formula	space group	case	functional	remark	result
the gas-phase ligand exchange RhHF5 + AlH3 → RhH2F4 + AlH2F	-	-	r²SCAN-D4//ωB97X-D3(BJ)	not checked against measurements; a species has a lower, rearranged form; a species is a high-lying quartet, not what would really form	H(products) − H(reactants) at 298 K -188.3 kJ/mol
alpha-quartz silicon(IV) oxide	-	N_O–Hᵢ, μ_tot(q = -1) = 1 μB, μ_tot(q = -2) = 0 μB, q = -2 in a metastable atomic configuration	HISS	one charge is never the lowest (negative U); the pair isn't bound at some charges; one vibration describes it poorly; from an extrapolated curve; such values missed their lab check	dimensionless Huang–Rhys coupling constant S for the defect relaxing in charge state -2 from its charge -1 geometry 80
amorphous HfO₂ slab bearing 6.7 OH per square nanometer of surface	-	band of the O-H stretch of weakly hydrogen-bonded OH bonded to two Hf (one mode per cell) at the reacting site after the step O-H* + SiMe3(NMe2) → O-SiMe3* + HNMe2, 1.2 nm² supercell	DFT (PBEsol)	not checked against measurements; one small patch, and a learned potential made the glass; the product may have lower forms	absolute IR intensity A per cell (E-field perpendicular to the surface) 170 km/mol
the reaction Mo((CH3)3CN)2(N(CH3)2)2* → Mo(CH3C(CH2)(CH3)N)((CH3)3CN)(N(CH3)2)2* + H* on Mo(321) precovered with 9.0 NH per nm²	-	1.67 nm² cell	rev-vdW-DF2	this method missed its lab check on clean surfaces' barriers; the layer rearranges into a higher form than its reference, and a lower one may exist; it may split as it lands; the barrier may be far too high, as the path may not begin at the reactant's lowest pose; the search may have missed a lower arrangement of the layer	energy barrier for the surface reaction from the adsorbed initial state 2.22 eV
sinoite (disilicon dinitride oxide)	-	N_O defect, net spin moment: 1 μB for charge 0, 0 μB for charge -1	r2SCAN meta-GGA	-	configuration-coordinate difference ΔQ between the q = 0 and q = -1 equilibrium geometries 1.61 amu^½ Å; largest single-atom relaxation between charge states 0 and -1 0.28 angstrom
InGaZnO₄ in a low-density amorphous state at 5.24 g/cm³	-	O atom (bonded to 2 In and 1 Ga; 2.93 Å from the defect) at an O vacancy with one H 2.1 Å away (charge -1; as H on metal; the missing O was bonded to 2 Ga and 1 Zn; the metals nearest to the vacant site are Ga at 1.4 Å, Ga at 1.4 Å, Zn at 1.9 Å, Ga at 3.8 Å and In at 3.8 Å)	HSE06 on r²SCAN geometries	such values missed their lab check; a learned potential made the glass; metals trap two of the electrons, and in HSE06 such forms are almost never as stable as charge +1	¹⁷O quadrupole coupling C_Q (eQV_zz/h) 5.18 MHz
Nd-substituted polar orthorhombic HfO₂ with Nd on 6.25% of cation sites and 1.56% of the O sites vacant to compensate it	-	Hf₃₀Nd₂O₆₃ SQS supercell, one configuration, matched to the polar phase's (001) plane at 0% biaxial strain, own lowest-energy orientation	HSE06 on r²SCAN+rVV10 geometries	not checked against measurements	energy referenced to the polar Pca21 film 0.0 meV per formula unit
an extra Ge atom in amorphous SiO2 with one OH group to six Si	-	charge +1, Fermi level at mid-gap, mean over cells' lowest sites	HSE06 on r²SCAN geometries	not checked against measurements; the glass is a bond-switching model	E_sol vs. isolated Ge atom -1.44 eV
clean InN(0001)-2×2 with In adatoms	-	reaction Ga(C2H5)3(g) → Ga(C2H5)2* + C2H5* (dissociative adsorption; Ga(C2H5)2 goes to the In adatom and C2H5 to the In rest atom) at an adatom and the nearest rest atom (bare In and bare In), 1.30 nm² cell	r²SCAN+rVV10	-	d(Ga-In) of the new bond, product 2.77 angstrom; d(C-In) of the new bond, product 2.22 angstrom
gaseous PH2(hmds)	-	name: (bis(trimethylsilyl)amino)phosphine	binary-encounter-Bethe (BEB) theory on G0W0 levels//ωB97X-D3(BJ)	not checked against measurements	electron-impact ionisation rate coefficient for Maxwellian electrons at kT = 2 eV 8.5e-16 m³/s; electron-impact ionisation rate coefficient for Maxwellian electrons at kT = 3 eV 7e-15 m³/s; electron-impact ionisation rate coefficient for Maxwellian electrons at kT = 5 eV 4.6e-14 m³/s; electron-impact ionisation rate coefficient for Maxwellian electrons at kT = 10 eV 2.4e-13 m³/s
SiHCl₃* → SiHCl₂* + Cl* elementary reaction on Si-terminated TaSi₂ ((101̄2) facet) with an Cl precoverage of 7.9 per nm²	-	1.53 nm² surface supercell	RPBE//rev-vdW-DF2	the layer has a lower arrangement that the search missed; the surface itself rearranges; counts from the reactant's rearranged layer; the top may be too high, as its layer is in a higher form than the reactant's; may include a further rebuilding of the surface	TS energy vs. gas-phase reactant 3.12 eV
Si₀.₅Ge₀.₅(100)-(2×1), with one Cl on each dimer atom	-	etch step (*Ge)(*GeCl)(*Si)SiCl + H(g) → Si-H-Ge, with the radical bridging the two atoms whose bond has parted (H• breaking the Si-Ge back bond, from the Si side), surface unit cell of 1.22 nm²	RPBE//r²SCAN+rVV10	not checked against measurements; one random arrangement of the alloy; the product isn't quite the equation's	energy change of reaction from isolated reactants to product, best site found -0.75 eV
reaction W(C6H6)* → W(cyclo[CCHCHCHCHCH])* + H* on W(110)	-	-	harmonic transition-state theory on optB88-vdW//rev-vdW-DF2	the same calculation in rev-vdW-DF2 missed its lab check on barriers; an adsorbate's ring lies on the surface, and has nearly left its metal	log10(kf/s⁻¹) at 200 °C 5.4; log10(kf/s⁻¹) at 300 °C 6.8; log10(kf/s⁻¹) at 400 °C 7.8; lg(k_rev/s⁻¹) at 300 °C, site-normalised, unit coverages 1.5
GaN (P63mc) with Zr on 6.25% of the Ga sites (2.7×10²¹ cm⁻³)	-	periodic array of neutral dopants, at the undoped r2SCAN lattice, no spin-orbit coupling	HSE06 on r²SCAN geometries	not checked against measurements; dopant states pin the Fermi level, so the carrier count is an estimate	band velocity relative to the undoped band's (corrected for the array's band folding, conduction band, at the level that 0.5 electrons per dopant would reach) 1; spectral weight kept by the unfolded band (conduction band, at the level that 0.5 electrons per dopant would reach) 90 %; share of the band on Zr (conduction band, at the level that 0.5 electrons per dopant would reach) 3.2 %; share of the band on the replaced atom before doping (conduction band, at the level that 0.5 electrons per dopant would reach) 2.2 %
gallium interstitial near the heterointerface of an amorphous HfO₂ film on amorphous InGaZn₄O₇	-	5.0 Å into the amorphous HfO2 from interface 1, bonded to 6 O at charge +3, Fermi level at the VBM of amorphous InGaZn4O7, against α-Ga	r2SCAN meta-GGA	one site in one model; not checked against measurements	formation energy of the defect with charge q = +3 -5.41 eV
amorphous mixed oxide of indium, gallium and zinc in the atomic proportions 2:1:3	-	Zn atom (bonded to 4 O; 3.98 Å from the defect) at an O vacancy (charge 0; the missing O was bonded to 3 In and 1 Zn; nearest metals Zn at 1.9 Å, In at 1.9 Å, In at 2.1 Å, In at 2.3 Å and Ga at 3.3 Å)	LAK on r²SCAN geometries	such values missed their lab check; a learned potential made the glass	⁶⁷Zn NMR quadrupolar coupling parameter C_Q 20.8 MHz
ZrSiO4	I41/amd	vacancy of O next to a vacancy of Si, charge -3, spin 1/2, about Cs symmetry, nucleus: Zr with 7 O at 2.00 to 2.36 Å, 3.71 Å from the atom with the most spin	DD-PBE0 on HSE06 geometries	hardly checked against measurements for such a metal; the orbital term is left out, and may be large; the isotropic part lacks core polarization	Zr-91 spin-dipolar hyperfine constant A_dip (A∥ = A_iso + 2A_dip) -7.67 MHz
reaction RuCl₂(CO)₃* → RuCl₂(CO)₂* + CO* on Al-terminated RuAl(100) precovered with 5.6 CH₃ per nm²	-	1.07 nm² surface supercell	RPBE//rev-vdW-DF2	the layer rearranges into a higher form than its reference, and a lower one may exist	energy barrier for the surface reaction from the adsorbed initial state 1.15 eV
Ge	Fd-3m	interstitial Ge at the perfect screw dislocation, Burgers vector 1/2⟨110⟩, line along ⟨110⟩, core structure: glide set, reconstructed with a double period, one defect per 16.1 Å of line	dielectric-dependent r²SCAN hybrid on r²SCAN geometries	the same calculation in r2SCAN missed its lab check in Si; an electronic state is unsure; the clean core has a lower form	segregation energy to the dislocation for charge state 0, sign chosen so that positive means attraction 2.61 eV
rutile-phase TiO₂ containing 1 Mg in place of Ti and 1 vacant O site per 8 formula units	-	coherent epitaxial (101) film on IrO₂, most stable of the arrangements tested, P1 structure	DFT-LDA	not checked against measurements; for one orientation of the dopants; the film keeps a shear from its dopants' order	in-plane film strain due to the basal lattice mismatch (positive if tensile) -2.74 %; in-plane lattice-mismatch strain via c (negative if compressive) 6.35 %
near-interface V_Al in a pseudomorphic Al₀.₅Ga₀.₅N/GaN(0001) heterostructure	-	3.5 Å from interface 2 into the Al₀.₅Ga₀.₅N facing the N-polar (0001̄) face of GaN, bonded to 4 N	HSE06 hybrid DFT	one site in one model; a metastable level; the defect moves or rebonds away from this site; a broken-symmetry spin state; this method missed its lab check; includes rebonding	vertical charge transition level above the GaN VBM (charge +2 → +1) 2.62 eV; Franck-Condon relaxation energy in charge state +1 after the vertical transition from +2 2.01 eV; configuration-coordinate difference ΔQ between the +2 and +1 charge states 10.8 amu^½ Å
amorphous In-Ga oxide (In:Ga = 1:5)	-	O atom (bonded to 1 In and 2 Ga; to 2 Ga without the defect; 3.52 Å from the defect) at an O vacancy (charge 0; the missing O was bonded to 1 In and 2 Ga; nearest metals Ga at 1.4 Å, In at 2.0 Å, Ga at 2.7 Å, Ga at 2.9 Å and Ga at 3.3 Å)	HSE06 on r²SCAN geometries	such values missed their lab check; a learned potential made the glass	¹⁷O quadrupole coupling C_Q (eQV_zz/h) 5.50 MHz
fluorinated (1̄11)-oriented slab of monoclinic HfO₂ with 18.3 × 10¹⁴ fluorine atoms per cm²	-	reaction Hf(CF3COO)* + F* + CF3COOH(g) → Hf(CF3COO)2* + HF(g) at a top Hf atom (originally bonded to 6 F; already out on the surface, 6.3 Å from its lattice site), 1.31 nm² supercell with the surface rebuilt	rev-vdW-DF2//r²SCAN+rVV10	not checked against measurements; the surface has many rebuilt forms, and lower ones may exist; the surface is metastable, as it has a lower form	ligand-uptake reaction energy -0.28 eV
β-gallium sesquioxide	C2/m, monoclinic	Vac_Ga–Hᵢ, at the Ga site with 4 O neighbors (average distance 1.84 Å), spin moment 1 μB in the +1 charge state and 2 μB in the 0 charge state, with the +1 charge state in a metastable structure	DD-r²SCAN	may be a broken-symmetry spin state; one charge is never the lowest (negative U); the spin is unsure; the host also self-traps holes; from an extrapolated curve; such barriers missed their lab check, and real ones can be far lower	Eb,p (classical, CC diagram, q = 0 before capture) 0.03 eV